DFT results

r2SCAN+rVV10 run on Hf0.5Zr0.5O2 (polar orthorhombic Pca2₁) doped with Cd on 9.38% of the cation sublattice and charge-balanced by vacancies on 4.69% of O sites, zero stress, single Zr15Hf14Cd3O61 SQS, lowest-energy unconstrained switching path found, 32 f.u. reversed (remark: the polar phase is strongly distorted; a more distorted form of the stress-free polar phase is lower; the saddle is unconfirmed) finished: volume per cation site (at the transition state) = 33.94 Å³, calculated band gap (at the transition state) = 3.82 eV
r2SCAN+rVV10 run on wurtzite GaN with B on 8.33% of the cation sites, (0001) film at -1% biaxial strain, one quasi-random Ga44B4N48 cell finished: volume per cation site = 21.21 Å³, c/a ratio = 1.654, mean internal parameter u = 0.3747, mean in-plane stress (positive if tensile) = -5.0 GPa
r2SCAN+rVV10 run on Hf0.5Zr0.5O2 (polar orthorhombic Pca2₁) doped with Y on 6.25% of the cation sublattice and charge-balanced by vacancies on 1.56% of O sites, (001) film, +1% biaxial strain, one Hf15Zr15Y2O63 SQS finished: volume per cation site = 34.33 Å³, mean polar displacement of the anions from their fluorite sites = 0.263 Å, mean in-plane stress (positive if tensile) = 4.3 GPa
r2SCAN+rVV10 run on Lu-doped wurtzite GaN with Lu on 8.33% of cation sites, (0001) film, +3% biaxial strain, one Ga44Lu4N48 SQS finished: volume per cation site = 24.33 Å³, c/a ratio = 1.539, mean internal parameter u = 0.3876, mean in-plane stress (positive if tensile) = 10.7 GPa
r2SCAN+rVV10 run on Lu-doped wurtzite GaN with Lu on 41.7% of cation sites, zero stress, single Ga28Lu20N48 SQS, lowest-energy unconstrained switching path found, 48 f.u. reversed finished: volume per cation site (at the transition state) = 26.70 Å³, c/a ratio (at the transition state) = 1.520, calculated band gap (at the transition state) = 1.89 eV
r2SCAN+rVV10 run on polar Pca2₁ Hf0.5Zr0.5O2 with cation-site fractions of 3.12% In and 3.12% Ta, no applied stress, one quasirandom Hf15Zr15InTaO64 supercell, single-domain homogeneous reversal, Pbcm-mediated, O crossing from one side of the cation planes to the other finished: volume per cation site (at the transition state) = 32.64 Å³, calculated band gap (at the transition state) = 4.30 eV
r2SCAN+rVV10 run on polar orthorhombic (Pca21) Hf0.5Zr0.5O2 with Ca on 6.25% of the cation sites and compensating vacancies on 3.12% of the O sites, stress-free, one quasi-random Hf15Zr15Ca2O62 cell, uniform polarization reversal with oxygen crossing the cation planes, through Pbcm finished: volume per cation site (at the transition state) = 33.22 Å³, calculated band gap (at the transition state) = 3.86 eV
r2SCAN+rVV10 run on wurtzite Al0.67Sc0.33N with Ca on 12.5% of the cation sites and compensating vacancies on 4.17% of the N sites, stress-free, one quasi-random Al26Sc16Ca6N46 cell, uniform polarization reversal through the layered hexagonal structure finished: volume per cation site (at the transition state) = 23.43 Å³, c/a ratio (at the transition state) = 1.258, calculated band gap (at the transition state) = 1.45 eV
r2SCAN+rVV10 run on antipolar orthorhombic (Pbca) HfO2 where Mo fills 6.25% and charge-compensating vacancies fill 3.12% of the cation sites, relaxed lattice parameters and positions (zero stress), one Hf29Mo2O64 SQS, no configurational averaging finished: volume per cation site = 32.62 Å³
r2SCAN+rVV10 run on La-doped wurtzite Al0.75Sc0.25N with La on 16.7% of cation sites, (0001) film, -3% biaxial strain, one Al28Sc12La8N48 SQS finished: volume per cation site = 24.72 Å³, c/a ratio = 1.644, mean internal parameter u = 0.3798, mean in-plane stress (positive if tensile) = -7.4 GPa
r2SCAN+rVV10 run on Hf0.5Zr0.5O2 (polar orthorhombic Pca2₁) doped with Ba on 3.12% of the cation sublattice and charge-balanced by vacancies on 1.56% of O sites, (111) film, +3% biaxial strain, one Zr16Hf15BaO63 SQS finished: volume per cation site = 34.99 Å³, mean polar displacement of the anions from their fluorite sites = 0.249 Å, mean in-plane stress (positive if tensile) = 8.2 GPa
r2SCAN+rVV10 run on Pca2₁ HfO2, film orientation (001), biaxial strain 0%, switching mode uniform, path via Pbcm with O through the cation planes finished: volume per cation site (at the transition state) = 32.24 Å³, calculated band gap (at the transition state) = 4.99 eV
r2SCAN+rVV10 run on antipolar Pbca phase of ZrO2 with Mg substituted on 3.12% of the cation sites and 1.56% of the O sites vacant for charge compensation, +3% biaxial strain relative to the polar phase's (111) plane, lowest-energy orientation for this phase, one Zr31MgO63 SQS cell finished: volume per cation site = 34.96 Å³, mean in-plane stress (positive if tensile) = 10.6 GPa
r2SCAN+rVV10 run on Pca2₁ HfO2 with 3.12% C on the cation sites, σ = 0, Hf31CO64 SQS (one configuration), homogeneous P reversal through P4_2/nmc (remark: the tetragonal structure is distorted) finished: volume per cation site (at the transition state) = 33.24 Å³, calculated band gap (at the transition state) = 4.92 eV
r2SCAN+rVV10 run on tetragonal (P42/nmc) Hf0.5Zr0.5O2, clamped to the polar phase's (111) plane at -1% biaxial strain, in its own lowest orientation, one quasi-random Hf16Zr16O64 cell finished: volume per cation site = 33.10 Å³, mean in-plane stress (positive if tensile) = -1.9 GPa
r2SCAN+rVV10 run on polar orthorhombic (Pca21) ZrO2 with In on 3.12% of the cation sites and Nb on 3.12% of the cation sites, stress-free, one quasi-random Zr30InNbO64 cell, uniform polarization reversal with oxygen crossing the cation planes, through Pbcm finished: volume per cation site (at the transition state) = 33.01 Å³, calculated band gap (at the transition state) = 3.78 eV